When GaNbScC (space group P-6m2) is calculated with DFT (PBEsol), the rise of pressure for each kelvin at fixed volume and 300 K by PBEsol is 2.88 MPa/K.
We ran r2SCAN meta-GGA on SnTlTeBr (space group Pmm2) and found that its volume is 36.3 Å³ per atom.
We ran r2SCAN+rVV10 on NbAgCs2Te4 (space group Fddd) and found that its magnetic moment is 0.00 μB per atom.
When UO3 (space group P-3m1) (temperature: 300) is calculated with Boltzmann equation in r2SCAN+rVV10, the mean lattice thermal conductivity at 300 K by the Boltzmann equation in r2SCAN is 5.32 W/(m K).